At the LDA level, monoclinic Li$_3$H$_3$P$_2$ in Pm, no. 6 shows a hole mass (harmonic mean over directions) of 0.616 m_e.
At the PBEsol level, tetragonal CsK$_4$CuO$_2$Se in P4/mmm, no. 123 (remark: doubtful) shows a hole mass (harmonic mean over directions) of 3.272 m_e.
At the SCAN+rVV10 level, cubic K$_2$AuI in Fm$\bar{3}$m, no. 225 shows a hole mass (harmonic mean over directions) of 0.591 m_e.
According to optB88-vdW, rhombohedral Ti$_2$Ru$_3$Sb$_2$ in R3m, no. 160 has a hole mass (harmonic mean over directions) of 0.780 m_e.